crystal	system	method	average O-Ti bond length to the surface before the kick [angstrom]	initial Bader charge of the O recoil atom [e]	average QTAIM charge of the Ti atoms directly bonded to it before the impulse [e]
bare TiO$_2$(110) (rutile)	recoil ejection of O from the surface, kick along the outward normal to the O atom, which has 2 O-Ti bonds to the surface and is outermost, 1.15 nm² cell at 0 K	r2SCAN meta-GGA	1.83	-1.00	2.25